DFT results

Within r2SCAN+rVV10 with HSE06 band edges, P-3m1 Nd2O2Se(01-11) on Pmc21 AlInN2(100) [wurtzite (11-20)] (remark: 4f levels left out) is found to have a VBM of the film relative to the substrate of 0.43 eV and a CBM of the film relative to the substrate of 0.90 eV.